Computed values

ZrSiO4 [I41/amd], vacancy of O, in its lowest form at each charge; DD-r2SCAN (remark: not checked against measurements); transition level above valence band (+2/0) 4.02 eV; pressure coefficient of the transition level's height above the valence band (+2/0) -17 meV/GPa; pressure coefficient of the transition level's depth below the conduction band (+2/0) 44 meV/GPa
an adatom of Ni on free-standing monolayer 1T-PtSe2; HSE06 hybrid DFT (remark: such values missed their lab check); transition level above valence band (+2/+1) -0.71 eV; transition level below conduction band (+2/+1) 2.69 eV; transition level relative to the vacuum level (+2/+1) -6.84 eV; transition level above valence band (+1/0) 1.01 eV; transition level below conduction band (+1/0) 0.97 eV; transition level relative to the vacuum level (+1/0) -5.12 eV
h-BN [P63/mmc], interstitial Ti; HSE06 hybrid DFT (remark: a lower state may be missing; less sure for a partly filled d or f shell; the host's gap may be too narrow; this method missed its lab check); transition level above valence band (+2/+1) 1.62 eV; transition level below conduction band (+2/+1) 3.90 eV; transition level above valence band (+1/0) 3.95 eV; transition level below conduction band (+1/0) 1.56 eV; transition level above valence band (0/-1) 4.80 eV; transition level below conduction band (0/-1) 0.71 eV
monoclinic InGaZnO₄ [#10], Ir_Ga defect, ordered cations, spin moment of 0 μB in the +2 charge state and 1 μB in the +1 charge state; r2SCAN meta-GGA (remark: this method missed its lab check); transition level above valence band (+2/+1) 0.56 eV; transition level below conduction band (+2/+1) 1.23 eV
bixbyite In2O3 [Ia-3], interstitial Ru; DD-RSH-CAM (remark: a lower state may be missing; less sure for a partly filled d or f shell; the host's gap may be too wide; this method missed its lab check); transition level above valence band (+4/+3) 1.58 eV; transition level below conduction band (+4/+3) 2.09 eV; transition level above valence band (+3/+2) 2.31 eV; transition level below conduction band (+3/+2) 1.36 eV
Ni substituting for W in free-standing monolayer 2H-WS₂; rev-vdW-DF2 (remark: such values missed their lab check); transition level above valence band (+1/0) 0.15 eV; transition level below conduction band (+1/0) 1.72 eV; transition level relative to the vacuum level (+1/0) -5.78 eV; transition level above valence band (0/-1) 1.27 eV; transition level below conduction band (0/-1) 0.59 eV; transition level relative to the vacuum level (0/-1) -4.66 eV
beta-Si₃N₄, Bi_Si defect; r2SCAN with HSE06 band edges (remark: spin-orbit coupling matters here, and is left out; an unsure finite-size correction; the host's gap may be too narrow; this method missed its lab check); transition level above valence band (-2/-3) 5.25 eV; transition level below conduction band (-2/-3) 0.52 eV
HfO2 [Pca21], N on O's site next to interstitial H, in its lowest form at each charge; DD-r2SCAN (remark: its two charges lie on unlike sites or axes; not checked against measurements); transition level above valence band (0/-2) 5.05 eV; pressure coefficient of the transition level's height above the valence band (0/-2) 13 meV/GPa; pressure coefficient of the transition level's depth below the conduction band (0/-2) -1 meV/GPa